First-principles data

A native zinc interstitial in HgZn₂Se₃ (space group Cc) was studied in HSE (remark: further charges may be stable), where its transition level above valence band (+2/+1) equals 1.41 eV, its transition level below conduction band (+2/+1) equals 0.03 eV, its transition level above valence band (+1/0) equals 1.44 eV and its transition level below conduction band (+1/0) equals 0.00 eV.

Hydrogen in an interstitial position in AgInTeSe (space group Cc) was studied in HSE, where its transition level above valence band (+1/0) equals 0.91 eV and its transition level below conduction band (+1/0) equals 0.01 eV.

Within r²SCAN+rVV10 with HSE06 band edges, hydrogen in an interstitial position in SbSe₂ (space group C2/m) is found to have a transition level above valence band (+1/-1) of 0.56 eV and a transition level below conduction band (+1/-1) of 0.66 eV.

Within DD-RSH-CAM, a nitrogen-site vacancy in CuAu-ordered GaAlN₂ is found to have a transition level above valence band (0/-1) of 4.53 eV and a transition level below conduction band (0/-1) of 0.27 eV.

An antimony-site vacancy in half-Heusler TaRuSb was studied in HSE, where its transition level above valence band (+1/0) equals 0.79 eV, its transition level below conduction band (+1/0) equals 0.51 eV, its transition level above valence band (0/-1) equals 0.87 eV, its transition level below conduction band (0/-1) equals 0.43 eV, its transition level above valence band (-1/-2) equals 1.03 eV and its transition level below conduction band (-1/-2) equals 0.26 eV.

Within r²SCAN+rVV10 with HSE06 band edges, silicon on the nitrogen site in PtN₂S₂ (space group C2/m) is found to have a transition level above valence band (+1/0) of 1.90 eV, a transition level below conduction band (+1/0) of 0.77 eV, a transition level above valence band (0/-1) of 2.12 eV and a transition level below conduction band (0/-1) of 0.55 eV.

Oxygen on the nitrogen site in BeGeN₂ (space group Pna2₁) (site 4a at 0.07 0.12 0.37) was studied in r²SCAN with HSE06 band edges, where its transition level above valence band (+1/-1) equals 3.61 eV and its transition level below conduction band (+1/-1) equals 1.42 eV.

Within r²SCAN+rVV10 with HSE06 band edges, oxygen on the nitrogen site in C₆H₅Cu₂N₅ (space group P2₁/c) (site 4e at 0.29 0.06 0.78) (remark: further charges may be stable) is found to have a transition level above valence band (+1/0) of 2.00 eV and a transition level below conduction band (+1/0) of 1.00 eV.

Mg on Cu's site in BaYCuTe2Se (space group Cmcm) was studied in r²SCAN+rVV10 with HSE06 band edges, where its transition level above valence band (+1/0) equals 1.24 eV and its transition level below conduction band (+1/0) equals 0.03 eV.

Within DD-RSH-CAM, F on Se's site in SiSe2 (space group I-42d) is found to have a transition level above valence band (+1/0) of 1.76 eV, a transition level below conduction band (+1/0) of 1.93 eV, a transition level above valence band (0/-1) of 2.28 eV and a transition level below conduction band (0/-1) of 1.41 eV.

Within r²SCAN with HSE06 band edges, Si on V's site in ε-Ag2V4O11 (space group C2/m) (site 4i at 0.37 0 0.58) (remark: further charges may be stable) is found to have a transition level above valence band (+2/0) of 0.58 eV and a transition level below conduction band (+2/0) of 1.31 eV.

Carbon on the silicon site next to phosphorus on the silicon site in zinc-blende SiGe (an ordered alloy) was studied in HSE (remark: C_Si–P_Si(+1) can rearrange into a lower defect; C_Si–P_Si(0) can rearrange into a lower defect; at or just beyond a band edge in HSE06), where its transition level above valence band (+1/0) equals 1.12 eV and its transition level below conduction band (+1/0) equals -0.03 eV.